At the transition-state theory on rev-vdW-DF2//r2SCAN+rVV10 level, the reaction [C4H9S]* + HfI4 → I* + [C4H9S]HfI3 at a full inhibitor layer of butanethiol (bound by BuSH → C4H9S* + ½ H2; 6.1 per nm²), less one molecule per cell, on bare Cu(111) slab (1.48 nm² cell, gas at 10 Pa) (remark: not checked against measurements; from a constrained structure, not a true saddle; with estimated vibrations) shows an Arrhenius E_a of the reaction from the adsorbed state at 250 °C of 1.69 eV, a log10 of the rate constant from the adsorbed state in s⁻¹ at 250 °C of -2.5 and a base-10 logarithm of the reactive sticking coefficient, 250 °C of -16.0. At the transition-state theory on optB88-vdW//r2SCAN+rVV10 level, the reaction [C5H7O2]* + HfCp(NMe2)3 → NMe2* + [C5H7O2]Hf(C5H5)(NMe2)2 (HfCp(NMe2)3 = (cyclopentadienyl)tris(dimethylamido)hafnium) at a full inhibitor layer of acetylacetone (enol) (bound by Hacac + NH2* → C5H7O2* + NH3; 3.4 per nm²) on amorphous Si3N4 with 4.3×10¹⁴ cm⁻² NH2 and 4.3×10¹⁴ cm⁻² NH (1.16 nm² cell, gas at 10 Pa) (remark: not checked against measurements; a structure isn't fully relaxed; from a constrained structure, not a true saddle; its edge-sharing tetrahedra may be unusually reactive; one patch of a glass that a learned potential made; other bonds change too; the slab has a lower form; with estimated vibrations) shows an Arrhenius E_a of the reaction from the adsorbed state at 250 °C of 5.35 eV, a log10 of the rate constant from the adsorbed state in s⁻¹ at 250 °C of -38.4 and a base-10 logarithm of the reactive sticking coefficient, 250 °C of -51.5. According to transition-state theory on rev-vdW-DF2//r2SCAN+rVV10, the reaction [C6H6N]* + Mo(NtBu)2(NMe2)2 → NMe2* + [C6H6N]Mo(NtBu)2(NMe2) (Mo(NtBu)2(NMe2)2 = bis(tert-butylimido)bis(dimethylamido)molybdenum) at a full inhibitor layer of aniline (bound by aniline + OH* → C6H6N* + H2O; 4.5 per nm²) on amorphous Al2O3 with 7.2 OH per nm² (1.11 nm² cell, gas at 10 Pa) (remark: not checked against measurements; a higher saddle may lie on the way; a surface atom is drawn up, over an unknown barrier; an inhibitor lifts off the surface, over an unknown barrier; crowded by its periodic images; from a constrained structure, not a true saddle; includes a rearrangement of the surface; one patch of a glass that a learned potential made; the slab has a lower form; the top may be a constrained point on the way into the layer; with estimated vibrations) has an Arrhenius E_a of the reaction from the adsorbed state at 250 °C of 3.10 eV and a log10 of the rate constant from the adsorbed state in s⁻¹ at 250 °C of -19.8. At the transition-state theory on ωB97M-V//r2SCAN+rVV10 level, the reaction [C4H10O3P]* + Ru(tmm)(CO)3 → [C4H10O3P]Ru(tmm)(CO)2* + CO (Ru(tmm)(CO)3 = tricarbonyl(trimethylenemethane)ruthenium) at a full inhibitor layer of butylphosphonic acid (bound by BuPO3H2 + OH* → PC4H10O3* + H2O; 3.4 per nm²) on amorphous SiO2 film surface with an areal OH density of 4.1/nm² (1.45 nm² cell, gas at 10 Pa) (remark: not checked against measurements; an unconfirmed saddle; one patch of a glass that a learned potential made; the slab has a lower form; with estimated vibrations) shows an Arrhenius E_a of the reaction from the adsorbed state at 250 °C of 1.62 eV, a log10 of the rate constant from the adsorbed state in s⁻¹ at 250 °C of -3.7, a log10 of the back-reaction rate constant in s⁻¹ at 250 °C of 5.6 and a base-10 logarithm of the reactive sticking coefficient, 250 °C of -15.3.